First-principles data

Compound & Symmetry & Theory & Result \\
\hline
CsCaAt3 & P63/mmc & HLE17 & computed min. direct gap 3.424 eV \\
K2YO6I & Fm-3m & MACE-MPA-0 (machine-learned potential) & shear modulus (VRH average) 67.18 GPa; aggregate Young's modulus Y (VRH) 167.5 GPa; C11 226.8 GPa; C12 51.69 GPa; C44 56.22 GPa; Poisson's ratio ν$_{H}$ in the Hill approximation 0.246 \\